According to r2SCAN+rVV10 shifted to the HSE06 gap, C16H18O6 [P-1] has an efficiency of an ideal solar cell 0.5 μm thick by direct absorption of 1.8 %.
According to r2SCAN meta-GGA, InAlO3 [P63/mmc] has a hole polaron mass of 4.6 m_e.